{"compound": "wurtzite AlN", "space_group": "P63mc", "system": "Cd on Al's site, charge 0, spin 1/2, about C3v symmetry, nucleus: Al with 4 N at 1.89 to 1.92 Å, 7.14 Å from the atom with the most spin", "method": "HSE06", "remark": "the isotropic part lacks core polarization", "smallest-magnitude principal component of A(²⁷Al) [MHz]": 1.26, "²⁷Al principal hyperfine constant Aii (middle in magnitude) [MHz]": 1.26, "principal ²⁷Al hyperfine coupling of largest magnitude [MHz]": 2.67}
{"compound": "sapphire (alumina)", "system": "defect pair of a Ca substitutional on Al and a N substitutional on O, charge +1, spin 1/2, about C1 symmetry, nucleus: Al with 6 O at 1.80 to 2.03 Å, 3.47 Å from the atom with the most spin", "method": "HSE06", "remark": "this charge is never the stable one; the isotropic part lacks core polarization", "smallest-magnitude principal component of A(²⁷Al) [MHz]": -2.66, "²⁷Al principal hyperfine constant Aii (middle in magnitude) [MHz]": -6.00, "principal ²⁷Al hyperfine coupling of largest magnitude [MHz]": -6.54}